orthorhombic MgTeO$_{4}$ [Pnc2, orthorhombic] / DFT (r2SCAN) / minimum Te–O interatomic distance: 1.85 Å / minimum Mg–O interatomic distance: 2.06 Å
triclinic (H$_{3}$O)FeMo$_{2}$O$_{8}$·2H$_{2}$O [P1, triclinic] / r²SCAN+U+rVV10 / minimum O–H interatomic distance: 0.97 Å / minimum Mo–O interatomic distance: 1.71 Å / minimum Fe–O interatomic distance: 1.97 Å
orthorhombic FeGaGe [Fddd, orthorhombic] / DFT (r2SCAN) / minimum Fe–Ge interatomic distance: 2.45 Å / minimum Fe–Ga interatomic distance: 2.56 Å
ZnNbO3F [C2/m, No. 12] / DFT (r2SCAN) / minimum Nb–O interatomic distance: 1.77 Å / minimum Zn–O interatomic distance: 1.93 Å / minimum Zn–F interatomic distance: 2.08 Å